Q: What does DFT (r2SCAN) give for a Ga atom (bonded to 4 O; 3.34 Å from the defect) at an O vacancy holding one H (charge -1; as H on metal; the missing O was bonded to 2 Ga and 2 Zn; nearest metals Ga at 1.6 Å, Ga at 2.1 Å, Zn at 2.4 Å, Zn at 3.3 Å and Zn at 3.4 Å) in a-GaZnO (Ga:Zn = 2:1) (remark: such values missed their lab check; a learned potential made the glass; metals trap two of the electrons; includes a lasting rearrangement of the glass)?
A: The ⁷¹Ga quadrupolar coupling constant C_Q is 12.4 MHz and the EFG asymmetry parameter η is 0.38.

Task: estimate the HSE06 on r²SCAN geometries result for a Ga atom (bonded to 4 O; 2.77 Å from the defect) at an O vacancy (charge +2; the missing O was bonded to 3 In; nearest metals In at 2.2 Å, In at 2.4 Å, In at 2.7 Å, Ga at 2.8 Å and Zn at 3.3 Å) in amorphous indium gallium zinc oxide with an atomic ratio of In:Ga:Zn = 2:3:1 (remark: such values missed their lab check; a learned potential made the glass).
Answer: ⁷¹Ga quadrupolar coupling constant C_Q 11.9 MHz

Task: estimate the LAK on r²SCAN geometries result for a Ga atom (bonded to 4 O; 2.27 Å from the defect) at interstitial H (charge -1; as a hydroxyl; nearest metals Ga at 2.3 Å, Zn at 2.4 Å, In at 3.0 Å, Ga at 3.1 Å and In at 3.1 Å) in amorphous indium gallium zinc oxide with an atomic ratio of In:Ga:Zn = 1:1:2 (remark: such values missed their lab check; a learned potential made the glass; it may ionize in a larger cell; metals trap two of the electrons, and in HSE06 such forms are almost never as stable as charge +1).
Answer: ⁷¹Ga quadrupolar coupling constant C_Q 15.1 MHz

Task: estimate the DFT (r2SCAN) result for a Ga atom (bonded to 4 O; to 5 O without the defect; 3.56 Å from the defect) at interstitial H (charge -1; as a hydroxyl; nearest metals Ga at 2.4 Å, Ga at 2.4 Å, Ga at 2.9 Å, Ga at 3.3 Å and Ga at 3.4 Å) in amorphous Ga2O3 (remark: such values missed their lab check; a learned potential made the glass; metals trap two of the electrons; includes a lasting rearrangement of the glass).
Answer: ⁷¹Ga quadrupolar coupling constant C_Q 7.1 MHz and EFG asymmetry parameter η 0.51

Task: estimate the HSE06 on r²SCAN geometries result for a Ga atom (bonded to 4 O; to 5 O without the defect; 2.13 Å from the defect) at an O vacancy holding two H (charge +2; as one H on metal and a hydroxyl; the missing O was bonded to 3 Ga; nearest metals Ga at 1.8 Å, Ga at 2.1 Å, Ga at 2.1 Å, Ga at 3.1 Å and Ga at 3.6 Å) in amorphous In-Ga oxide (In:Ga = 1:5) (remark: such values missed their lab check; a learned potential made the glass).
Answer: ⁷¹Ga quadrupolar coupling constant C_Q 39.2 MHz

Q: What does HSE06 on r²SCAN geometries give for a Ga atom (bonded to 5 O; to 6 O without the defect; 3.25 Å from the defect) at an O vacancy holding one H (charge -1; as H on metal; the missing O was bonded to 1 In, 2 Ga and 1 Zn; nearest metals Zn at 2.1 Å, In at 2.2 Å, Ga at 2.2 Å, Ga at 2.8 Å and Zn at 3.1 Å) in amorphous indium gallium zinc oxide with an atomic ratio of In:Ga:Zn = 1:4:1 (remark: such values missed their lab check; a learned potential made the glass; it may ionize in a larger cell; metals trap two of the electrons, and in HSE06 such forms are almost never as stable as charge +1)?
A: The ⁷¹Ga quadrupolar coupling constant C_Q is 17.8 MHz.

Q: What does HSE06 on r²SCAN geometries give for a Ga atom (bonded to 5 O; 3.56 Å from the defect) at an O vacancy holding two H (charge 0; as two H on metals; the missing O was bonded to 2 In and 1 Zn; nearest metals Zn at 2.0 Å, In at 2.1 Å, Zn at 2.9 Å, In at 3.1 Å and Zn at 3.4 Å) in amorphous In-Ga-Zn oxide (In:Ga:Zn = 2:1:2) (remark: such values missed their lab check; a learned potential made the glass; includes a lasting rearrangement of the glass)?
A: The ⁷¹Ga quadrupolar coupling constant C_Q is -24.1 MHz.

Q: What does LAK on r²SCAN geometries give for a Ga atom (bonded to 4 O; to 5 O without the defect; 2.21 Å from the defect) at an O vacancy (charge +2; the missing O was bonded to 1 In and 2 Ga; nearest metals Ga at 1.7 Å, Ga at 2.2 Å, In at 2.3 Å, Zn at 3.1 Å and In at 3.3 Å) in amorphous indium gallium zinc oxide with an atomic ratio of In:Ga:Zn = 2:1:1 (remark: such values missed their lab check; a learned potential made the glass; includes a lasting rearrangement of the glass; the sign means little, as η is near 1)?
A: The ⁷¹Ga quadrupolar coupling constant C_Q is -13.7 MHz.

Task: estimate the DFT (r2SCAN) result for a Ga atom (bonded to 4 O; 3.76 Å from the defect) at interstitial H (charge +1; as a hydroxyl; nearest metals Ga at 2.4 Å, Ga at 2.5 Å, Ga at 2.5 Å, Zn at 3.0 Å and Ga at 3.1 Å) in a-GaZnO (Ga:Zn = 5:1) (remark: such values missed their lab check; a learned potential made the glass; the sign means little, as η is near 1).
Answer: ⁷¹Ga quadrupolar coupling constant C_Q -30.2 MHz and EFG asymmetry parameter η 0.90

Q: What does HSE06 on r²SCAN geometries give for a Ga atom (bonded to 4 O; 3.85 Å from the defect) at interstitial H (charge -1; as a hydroxyl; nearest metals Ga at 2.3 Å, Ga at 2.6 Å, Zn at 2.6 Å, Ga at 2.7 Å and In at 2.9 Å) in amorphous indium gallium zinc oxide with an atomic ratio of In:Ga:Zn = 3:2:1 (remark: such values missed their lab check; a learned potential made the glass; it may ionize in a larger cell; metals trap two of the electrons, and in HSE06 such forms are almost never as stable as charge +1)?
A: The ⁷¹Ga quadrupolar coupling constant C_Q is 12.1 MHz.

Q: What does LAK on r²SCAN geometries give for a Ga atom (bonded to 4 O at 1.81 to 1.99 Å) in amorphous Ga-Zn oxide (Ga:Zn = 1:1) (defect-free, quenched sample 4) (remark: such values missed their lab check; a learned potential made the glass)?
A: The ⁷¹Ga quadrupolar coupling constant C_Q is 29.7 MHz.

Q: What does HSE06 on r²SCAN geometries give for a Ga atom (bonded to 6 O; 4.00 Å from the defect) at an O vacancy (charge +2; the missing O was bonded to 1 In and 2 Ga; nearest metals In at 2.2 Å, Ga at 2.4 Å, Ga at 2.8 Å, In at 2.9 Å and In at 3.4 Å) in amorphous In-Ga oxide (In:Ga = 1:1) (remark: such values missed their lab check; a learned potential made the glass; includes a lasting rearrangement of the glass)?
A: The ⁷¹Ga quadrupolar coupling constant C_Q is 17.8 MHz.